DFT results

[PET-OMat-S (machine-learned potential)] Mg4SiGe (P4/mmm), Cu substituting for Mg, 1 in 16: substitutional energy = 0.87 eV
[r²SCAN] AlNbO4 (aluminium niobate) (Pbcn), zinc substitutional on aluminum (ZnAl), 1 of 8 replaced: substitutional energy = 6.39 eV
[revPBE] In6P5Sb (P1), Si substituting for P (site 4 of 5), 1 in 15 (remark: doubtful: it includes the strain energy of another functional's geometry): substitutional energy = 1.48 eV
[PET-OMAD-S (machine-learned potential)] Bi2Sb4Se6Te3, S substituting for Se (next to 3 Sb) in a sheet, 1 in 12: substitutional energy = 0.07 eV
[r²SCAN] Ta4NbC5 (R-3m), silicon substitutional on carbon (SiC) (site 2 of 3), 1 of 20 replaced (remark: doubtful: it includes the strain energy of another functional's geometry): substitutional energy = 3.85 eV
[PW91] HfZrTaSe6, Bi substituting for Se (next to 2 Ta and 1 Zr) in a sheet, 1 in 18 (remark: doubtful: it includes the strain energy of another functional's geometry): substitutional energy = 2.21 eV
[MACE-MPA-0 (machine-learned potential)] GeSi2N4 (Imma), O substituting for N (next to 1 Ge and 3 Si), 1 in 16: substitutional energy = -1.77 eV
[PBEsol] CsCl-type IrAl, iron substitutional on aluminum (FeAl), 1 of 16 replaced: substitutional energy = 1.98 eV
[PBE] BIBO (BiBO), tin substitutional on boron (SnB) (3-fold site), 1 of 12 replaced (remark: doubtful: it includes the strain energy of another functional's geometry): substitutional energy = 4.67 eV
[PET-OMAD-S (machine-learned potential)] TiMoAl6 (C2/m), zinc substitutional on aluminum (ZnAl) (next to 8 Al, 3 Mo and 1 Ti), 1 of 18 replaced: substitutional energy = 0.05 eV
[PBE+D3(BJ)] K (Im-3m), Sr substituting for K, 1 in 32 (remark: doubtful: it includes the strain energy of another functional's geometry): substitutional energy = 0.42 eV
[optB88-vdW] RuCuAl3 (I4mm), Pb substituting for Al (next to 2 Al, 4 Cu and 4 Ru), 1 in 15 (remark: doubtful: it includes the strain energy of another functional's geometry): substitutional energy = 2.67 eV
[PBEsol] Ti3MoSi4 (Pmmm), Nb substituting for Mo, under -1.5% of biaxial strain in the (010) plane (on the ordered crystal's own axes), 1 in 4: substitutional energy = -0.39 eV
[PBEsol] PtBiTe (P2_13), bromine substitutional on tellurium (BrTe), 1 of 8 replaced: substitutional energy = 0.41 eV
[PBEsol] Hf2Ti3N5 (C2/m), C substituting for N (site 1 of 3), 1 in 15: substitutional energy = 1.80 eV
[LDA] W4SSe7 (Pm), phosphorus substitutional on selenium (PSe) (site 2 of 7), 1 of 14 replaced (remark: doubtful: it includes the strain energy of another functional's geometry): substitutional energy = 1.22 eV
[r²SCAN] PdNiGeSi (Pmn2_1), aluminum substitutional on germanium (AlGe), 1 of 8 replaced (remark: doubtful: it includes the strain energy of another functional's geometry): substitutional energy = -0.69 eV
[optB88-vdW] MgZnSe2 (R-3m), bromine substitutional on selenium (BrSe), 1 of 26 replaced (remark: doubtful: it includes the strain energy of another functional's geometry): substitutional energy = -1.06 eV
[PET-OMAD-S (machine-learned potential)] Pt3CuAl8 (Cmmm), gallium substitutional on aluminum (GaAl) (next to 4 Pt), 1 of 16 replaced: substitutional energy = 0.41 eV
[PET-OMat-S (machine-learned potential)] Ag5PS4Cl2 (Amm2), Ge substituting for P, 1 in 4: substitutional energy = -0.02 eV
[SevenNet-l3i5+D3(BJ) (machine-learned potential)] Ca3BN3 (P4/mmm), silicon substitutional on nitrogen (SiN) (next to 1 B), 1 of 12 replaced: substitutional energy = 4.78 eV
[r²SCAN] Co2NiSi6 (P-3m1), gallium substitutional on silicon (GaSi) (next to 4 Co), 1 of 24 replaced: substitutional energy = 0.70 eV
[PET-OMat-S+D3(BJ) (machine-learned potential)] Y2Sc3GaN6 (P3m1), Ba substituting for Y (site 2 of 2), 1 in 8: substitutional energy = 6.26 eV
[PBEsol] SiGe (Imm2), tin substitutional on germanium (SnGe) (site 3 of 3), 1 of 15 replaced: substitutional energy = 0.35 eV
[PET-MAD-S 1.6 (machine-learned potential)] wurtzite gallium(III) arsenide (P6_3mc), aluminum substitutional on gallium (AlGa), 1 of 24 replaced: substitutional energy = -0.33 eV
[PBEsol] Pb2Sn4S3Se3 (Pm), bismuth substitutional on selenium (BiSe) (site 1 of 3), 1 of 6 replaced: substitutional energy = 1.75 eV
[MACE-MPA-0 (machine-learned potential)] ScInN2 (P4/mmm), oxygen substitutional on nitrogen (ON) (next to 2 In and 4 Sc), 1 of 16 replaced: substitutional energy = -3.16 eV
[PET-OMAD-S (machine-learned potential)] RuNiGe2 (Pmn2_1), iridium substitutional on ruthenium (IrRu), 1 of 8 replaced: substitutional energy = -0.02 eV
[PET-OMat-S (machine-learned potential)] NaScO2 (I41/amd), Lu substituting for Sc, 1 in 8: substitutional energy = -0.37 eV
[PBEsol] Ba2TiSnO6 (Fm-3m), indium substitutional on tin (InSn), 1 of 4 replaced: substitutional energy = 2.11 eV
[PBEsol] CsCl-type CoFe, platinum substitutional on iron (PtFe), 1 of 16 replaced: substitutional energy = -0.05 eV
[RPBE] Hf2Zr3NbN6 (P2/m), sulfur substitutional on nitrogen (SN) (next to 1 Hf, 1 Nb and 4 Zr), 1 of 12 replaced (remark: doubtful: it includes the strain energy of another functional's geometry): substitutional energy = 2.16 eV